We ran HISS on the (110) surface plane of tetragonal InZn$_{2}$Mg$_{3}$ [P4/mmm, #123] (4.6 Å film) (remark: doubtful: it includes the strain energy of another functional's geometry) and found that its specific surface energy is 0.70 J/m^2. We ran BEEF-vdW on a neutral palladium-site vacancy (VPd) (site 1 of 2) in orthorhombic Pd$_{4}$PtMg [Cmmm, #65] (36-atom cell) and found that its mean density of states in a window of roughly ±0.4 eV centred on E$_{F}$ is 0.931 states/eV per atom.